We ran DFT-HSE06 on Zn3V2O8 (Cmce) (temperature: 300) and found that its largest principal value of the lattice thermal conductivity tensor at 300 K (HSE06, phonon BTE) is 2.97 W m⁻¹ K⁻¹, its mean lattice contribution to the thermal conductivity at 300 K with all elements monoisotopic (Boltzmann equation, HSE06) is 2.52 W m⁻¹ K⁻¹, its fraction of the scattering of heat-carrying phonons arising from four-phonon (4ph) processes in an HSE06 Boltzmann transport calculation at 300 K is 11.9 %, its κ-weighted median phonon MFP (HSE06, BTE, 300 K) is 23.0 nm, its aa component of the lattice thermal conductivity tensor at 300 K (phonon Boltzmann equation, DFT-HSE06) is 2.11 W m⁻¹ K⁻¹ and its κ_lat along the b axis at 300 K from the phonon Boltzmann equation in HSE06 is 2.47 W m⁻¹ K⁻¹.

When NaZn2AlTe4 (I-42m, tetragonal) is calculated with DFT-HSE06, the calculated minimum vertical gap between the valence and conduction bands is 2.17 eV.

When Mg4VO5 (R-3m, rhombohedral) (temperature: 300) is calculated with Boltzmann equation in r2SCAN+U (remark: without scattering by spins), the r2SCAN+U direction-averaged lattice thermal conductivity κL at 300 K is 26.3 W m⁻¹ K⁻¹, the minimum over directions of the lattice thermal conductivity κl at 300 K from Boltzmann transport using r2SCAN with a Hubbard U correction is 16.80 W m⁻¹ K⁻¹ and the κ_lat anisotropy ratio (max/min) at 300 K from BTE calculations using r2SCAN with a Hubbard U correction is 1.84.

We ran r2SCAN+U on TaW5O18(NO2) (Cm) and found that its enthalpy of formation is -2.05 eV atom⁻¹.

When CdZnO2 (Pna21) is calculated with DFT-r2SCAN, the atomic volume is 13.8 Å³ per atom.

We ran r2SCAN+rVV10 on ZnB2Se4 (Pc) and found that its bulk modulus is 70 GPa.

When Cs2RbHf3Ge3SbO16 (Cm, monoclinic) (gap: HSE06, wavelength: 589, thickness: 500) is calculated with DFT-r2SCAN, the calculated Kane energy EP of the lowest direct interband transition is 0.73 eV.

When TlAuO2 (Imma, orthorhombic) is calculated with DFT-r2SCAN, the atomic volume is 16.2 Å³ per atom.